Calculated properties

We ran BLYP on substitutional vanadium on the niobium site in NbWSi<sub>3</sub>C<sub>5</sub> (#156) (1/4 substitution) (remark: doubtful: it includes the strain energy of another functional's geometry) and found that its energy of substitution is -0.2 eV.
We ran BLYP on substitutional palladium on the nickel site in Fe<sub>3</sub>NiN (#221) (1/8 substitution) and found that its near-Fermi-level density of states (DOS, window half-width ≈ 0.4 eV) is 1.169 states/eV per atom, its spin polarization P close to the Fermi level is -37.03 %, its net μ<sub>spin</sub> per cell is 51.66 μB and its highest spin magnetic moment among all atomic sites is 2.039 μB.
We ran r2SCAN+SOC on Hf substituting for Nb (next to 13 Nb and 1 Pd) in Nb2Pd (P4/nmm) (1 in 16) (remark: doubtful: it includes the strain energy of another functional's geometry) and found that its energy of substitution is 0.4 eV.
When a (010)-oriented surface of RbHgF<sub>2</sub>Br (#11) (7.3 Å thick) is calculated with HSE12s, the ionization energy is 7.5 eV.
We ran r²SCAN on SrPdZn (#62) and found that its bulk elastic modulus is 58 GPa.
When a (11-20)-oriented surface of CsClF<sub>6</sub> (#166) (11.4 Å thick) is calculated with GGA-PBEsol, the γ<sub>surf</sub> is 0.1 J/m^2.
When a neutral arsenic-on-antimony antisite (next to 4 In) in In<sub>5</sub>Al<sub>2</sub>As<sub>4</sub>Sb<sub>3</sub> (#8) (28 atoms per supercell) is calculated with HSE (remark: doubtful: the run may have ended in a false, metastable or unconverged electronic or spin state), the calculated width of the largest electronic gap close to E<sub>F</sub> is 0.333 eV and the calculated electronic gap between occupied and empty levels is 0.333 eV.
We ran HSE on substitutional palladium on the platinum site in TiPtCu<sub>4</sub> (#216) (12.5% Pd doping) and found that its near-Fermi-level density of states (DOS, window half-width ≈ 0.4 eV) is 0.321 states/eV per atom.
We ran PET-OMat-S (machine-learned potential) on Ge substituting for Sb (site 2 of 3) in Ga6P2AsSb3 (P3m1) (1 in 9) and found that its energy of substitution is 0.2 eV.
We ran HSE on the (0001) surface of YLuO3 (R-3) (9.9 Å film) and found that its ionization energy is 4.4 eV.
When a neutral native arsenic interstitial in Na<sub>2</sub>AgAsS<sub>4</sub> (#82) (32 atoms per supercell) is calculated with HSE, the calculated width of the largest electronic gap close to E<sub>F</sub> is 1.859 eV and the calculated electronic gap between occupied and empty levels is 0.000 eV.
We ran r²SCAN on Li substituting for Ga (site 3 of 3) in Y4ZnGa3 (Pmm2) (1 in 12) and found that its energy of substitution is 2.0 eV.